First-principles data

According to LDA, ordered BaI1.25Cl0.75 in Pm, monoclinic has an orientationally averaged effective hole mass (harmonic average) of 0.923 m_0, a GH of 12.57 GPa, a VRH Young's modulus of 33.15 GPa, an ω_max(Γ) of the simulation cell of 191.7 cm⁻¹, a Poisson's ratio (Hill) of 0.319 and a longitudinal sound velocity vl (polycrystalline) of 3.033 km/s.

According to PBE, GeSi2N4 in Pm, monoclinic has an orientationally averaged effective hole mass (harmonic average) of 1.237 m_0.

According to PBEsol, Na6AsPS4Se4 in P1, triclinic has an orientationally averaged effective hole mass (harmonic average) of 0.832 m_0 and a Na3PS2Se2–Na3AsS2Se2 mixing energy (P21 endmembers as reference) of 0.182 meV atom⁻¹.

At the PBE+D3 level, CdZnSe2O6 in P21/c, monoclinic shows an orientationally averaged effective hole mass (harmonic average) of 2.401 m_0.

At the PBE level, Ge2HfSi3N8 in Pm, monoclinic (remark: doubtful) shows an orientationally averaged effective hole mass (harmonic average) of 1.349 m_0.

At the PW91 level, half-Heusler PdScSb (remark: doubtful: the gap is so narrow that the bands may be inverted) shows an orientationally averaged effective hole mass (harmonic average) of 0.296 m_0.

According to PBEsol+D3, GaAl5P3As3 in Cm, monoclinic has an orientationally averaged effective hole mass (harmonic average) of 0.270 m_0.

At the r2SCAN level, a two-dimensional (2D) nanosheet of Janus SnSSe in P3m1, trigonal (1L) shows an orientationally averaged effective hole mass (harmonic average) of 0.376 m_0.

According to rev-vdW-DF2, a two-dimensional (2D) nanosheet of alpha-GeSe (1L) (remark: doubtful) has an orientationally averaged effective hole mass (harmonic average) of 0.197 m_0.

At the PBEsol level, Cd6Te5Se in Cm shows an orientationally averaged effective hole mass (harmonic average) of 0.159 m_0.

At the LDA (VWN)+U level, NiClI in R3m, rhombohedral shows an orientationally averaged effective hole mass (harmonic average) of 0.523 m_0 and a maximum local spin moment of 1.599 μ_B.

According to r2SCAN+D3(BJ), ZnSrOS in Cmcm, orthorhombic has an orientationally averaged effective hole mass (harmonic average) of 0.667 m_0, a GH of 44.58 GPa and a VRH Young's modulus of 112.1 GPa.

At the PBEsol level, InGaO3 in Cm shows an orientationally averaged effective hole mass (harmonic average) of 1.894 m_0.

According to r2SCAN, SnSiO4 in C2221 (remark: doubtful) has an orientationally averaged effective hole mass (harmonic average) of 3.935 m_0.

At the LDA level, NaLiTaNbO6 in C2 shows an orientationally averaged effective hole mass (harmonic average) of 1.937 m_0.

According to r2SCAN, 2H-WSSe has an orientationally averaged effective hole mass (harmonic average) of 0.713 m_0.

According to PBEsol, Ba2Sn2Hf3ZrO12 in Cm (remark: doubtful) has an orientationally averaged effective hole mass (harmonic average) of 2.304 m_0.

At the vdW-DF-C09 level, HfZrCl8 in P2 (remark: doubtful) shows an orientationally averaged effective hole mass (harmonic average) of 1.978 m_0.

According to r2SCAN, Zn2InYSi2N6 in P1, triclinic (remark: doubtful) has an orientationally averaged effective hole mass (harmonic average) of 1.425 m_0.

At the PBEsol level, K2SnO3 in Pnma shows an orientationally averaged effective hole mass (harmonic average) of 3.370 m_0.

At the r2SCAN level, Cd3Zn2S4Te in I-4m2, tetragonal shows an orientationally averaged effective hole mass (harmonic average) of 0.517 m_0 and a Zn5S4Te–Cd5S4Te mixing energy (I-4m2 endmembers as reference) of 15.03 meV atom⁻¹.

According to PBE, YSc3In4O12 (yttrium scandium indium oxide) in R3, rhombohedral (remark: doubtful) has an orientationally averaged effective hole mass (harmonic average) of 2.018 m_0.

According to PBE+D3(BJ), a two-dimensional (2D) nanosheet of ZnCdCl2Br2 in Cm, monoclinic (1L) has an orientationally averaged effective hole mass (harmonic average) of 0.902 m_0.

At the PBEsol+U level, ZnCd3Te2S2 in Cmm2, orthorhombic shows an orientationally averaged effective hole mass (harmonic average) of 0.179 m_0 and a Cd3ZnTe4–Cd3ZnS4 mixing energy (P-43m endmembers as reference) of 42.49 meV atom⁻¹.

At the r2SCAN+D4 level, ordered BiBr0.5I2.5 in Cm, monoclinic (remark: doubtful) shows an orientationally averaged effective hole mass (harmonic average) of 1.188 m_0.

According to WC, Cd2ZnTe3 (cadmium zinc telluride) in C2, monoclinic has an orientationally averaged effective hole mass (harmonic average) of 0.173 m_0.

At the LDA level, a two-dimensional (2D) nanosheet of PbI2 (lead iodide) in Cmce, orthorhombic (4L) shows an orientationally averaged effective hole mass (harmonic average) of 0.946 m_0.

At the LAK level, Li12Cl9I2Br in C2/m, monoclinic shows an orientationally averaged effective hole mass (harmonic average) of 0.729 m_0.

According to PBE+D3, InAlO3 (indium aluminum oxide) in R3c, rhombohedral (remark: doubtful) has an orientationally averaged effective hole mass (harmonic average) of 2.752 m_0.

According to LAK, InAlB2O6 in R-3, rhombohedral has an orientationally averaged effective hole mass (harmonic average) of 2.696 m_0 and an InBO3–AlBO3 mixing energy (R-3c endmembers as reference) of -8.203 meV atom⁻¹.

According to PBEsol, TiHfSi8C10 in Cm, monoclinic has an orientationally averaged effective hole mass (harmonic average) of 0.810 m_0.

According to PBEsol+U, VGaSrBaO6 in F-43m, cubic (remark: doubtful) has an orientationally averaged effective hole mass (harmonic average) of 1.138 m_0.